First-principles data

PBE0-D3(BJ)/SMD//B3LYP-D4 gives the reaction H3PO4 + Si(OH)3(N(SiH3)2) → Si(OH)3(OP(O)(OH)2) + SiH3(NHSiH3) in aqueous solution (undissociated molecules at 1 mol/L in pure water, no explicit solvent) (remark: checked against only a few measurements) a ΔG_rxn at 25 °C of -30.3 kJ mol⁻¹. r²SCAN-D4/SMD//B3LYP-D4 gives the conversion of H2O and SiF2(OH)2 to HF and SiF(OH)3 in an aqueous medium (undissociated molecules at 1 mol/L in pure water, no explicit solvent) (remark: checked against only a few measurements; the continuum hydrates HF too weakly) a ΔG_rxn at 25 °C of 31.4 kJ mol⁻¹. ωB97M-V/SMD//B3LYP-D4 predicts that the formation of ZrF(OH)3 and Zr(OH)4 from HF and Zr(OH)3(OZr(OH)3) in an aqueous medium (undissociated molecules at 1 mol/L in pure water, no explicit solvent) (remark: checked against only a few measurements; the continuum hydrates HF too weakly) has a ΔG_rxn at 25 °C of -51.7 kJ mol⁻¹ and an electronic reaction energy of -27.8 kJ mol⁻¹. DLPNO-CCSD(T)/CBS//B3LYP-D4 plus ωB97M-V/SMD solvation gives the aqueous-phase reaction of CH3COOH with SiF3(NHSiH3) to form SiF3(OC(O)(CH3)) and SiH3(NH2) (undissociated molecules at 1 mol/L in pure water, no explicit solvent) (remark: checked against only a few measurements) a ΔG_rxn at 25 °C of 7.6 kJ mol⁻¹. r²SCAN-D4/SMD//B3LYP-D4 gives the conversion of CH3C(O)OOH and SiH2F(GeH3) to CH3COOH and SiH2F(OGeH3) in an aqueous medium (undissociated molecules at 1 mol/L in pure water, no explicit solvent) (remark: checked against only a few measurements) a ΔG_rxn at 25 °C of -449.0 kJ mol⁻¹. ωB97M-V/SMD//B3LYP-D4 gives the conversion of Si(NH2)(SiH3)2(NHSiH3) and H2O to SiH3(NH2) and Si(OH)(NH2)(SiH3)2 in an aqueous medium (undissociated molecules at 1 mol/L in pure water, no explicit solvent) (remark: checked against only a few measurements) a ΔG_rxn at 25 °C of -35.7 kJ mol⁻¹ and an electronic reaction energy of -18.9 kJ mol⁻¹. ωB97M-V/C-PCM//B3LYP-D4 gives the aqueous-phase reaction of H3PO4 with Al(OH)2(SbH2)(H2O) to form P(O)(OH)2(OAl(OH)2(H2O)) and SbH3 (undissociated molecules at 1 mol/L in pure water, no explicit solvent) (remark: checked against only a few measurements) a ΔG_rxn at 25 °C of -128.1 kJ mol⁻¹. PBE0-D3(BJ)/SMD//B3LYP-D4 predicts that the conversion of CH3C(O)OOH and SiH4 to CH3COOH and SiH3(OH) in an aqueous medium (undissociated molecules at 1 mol/L in pure water, no explicit solvent) (remark: checked against only a few measurements) has a ΔG_rxn at 25 °C of -407.2 kJ mol⁻¹. ωB97M-V/SMD//B3LYP-D4 predicts that the conversion of Si(OH)3(NH2) and H2O to NH3 and Si(OH)4 in an aqueous medium (undissociated molecules at 1 mol/L in pure water, no explicit solvent) (remark: checked against only a few measurements) has a ΔG_rxn at 25 °C of -44.4 kJ mol⁻¹ and an electronic reaction energy of -36.4 kJ mol⁻¹. DLPNO-CCSD(T)/CBS//B3LYP-D4 plus ωB97M-V/SMD solvation predicts that SiF2(NH2)(NHSiH3) + H3PO4 → SiH3(NH2) + SiF2(NH2)(OP(O)(OH)2) in aqueous solution (undissociated molecules at 1 mol/L in pure water, no explicit solvent) (remark: checked against only a few measurements) has a ΔG_rxn at 25 °C of -20.6 kJ mol⁻¹. DLPNO-CCSD(T)/CBS//B3LYP-D4 plus ωB97M-V/SMD solvation gives the conversion of CH3C(O)OOH and Si(OH)(SiH3)2(SnH3) to CH3COOH and Si(OH)(SiH3)(SnH3)(OSiH3) in an aqueous medium (undissociated molecules at 1 mol/L in pure water, no explicit solvent) (remark: checked against only a few measurements) a ΔG_rxn at 25 °C of -523.1 kJ mol⁻¹. DLPNO-CCSD(T)/CBS//B3LYP-D4 plus ωB97M-V/SMD solvation gives the conversion of HCl and In(OH)2(SbH2)(H2O) to InCl(OH)2(H2O) and SbH3 in an aqueous medium (undissociated molecules at 1 mol/L in pure water, no explicit solvent) (remark: checked against only a few measurements) a ΔG_rxn at 25 °C of -35.0 kJ mol⁻¹. LC-ωPBE-D3(BJ)/SMD//B3LYP-D4 gives the aqueous-phase reaction of H3PO4 with Ge(OH)3(NHGeH3) to form P(O)(OH)2(OGe(OH)3) and GeH3(NH2) (undissociated molecules at 1 mol/L in pure water, no explicit solvent) (remark: checked against only a few measurements) a ΔG_rxn at 25 °C of -5.6 kJ mol⁻¹. ωB97M-V/SMD//B3LYP-D4 gives the formation of SiF(OH)3 and SiH3(CH2SiH3) from HF and Si(OH)3(CH(SiH3)2) in an aqueous medium (undissociated molecules at 1 mol/L in pure water, no explicit solvent) (remark: checked against only a few measurements; the continuum hydrates HF too weakly) a ΔG_rxn at 25 °C of -125.9 kJ mol⁻¹ and an electronic reaction energy of -115.1 kJ mol⁻¹. r²SCAN-D4/SMD//B3LYP-D4 gives the conversion of H2O2 and GeF(SiH3)3 to H2O and GeF(SiH3)2(OSiH3) in an aqueous medium (undissociated molecules at 1 mol/L in pure water, no explicit solvent) (remark: checked against only a few measurements) a ΔG_rxn at 25 °C of -429.5 kJ mol⁻¹. DLPNO-CCSD(T)/CBS//B3LYP-D4 plus ωB97M-V/SMD solvation predicts that the aqueous reaction H2O + Si(SiH3)4 → Si(OH)(SiH3)3 + SiH4 (undissociated molecules at 1 mol/L in pure water, no explicit solvent) (remark: checked against only a few measurements) has a ΔG_rxn at 25 °C of -39.0 kJ mol⁻¹.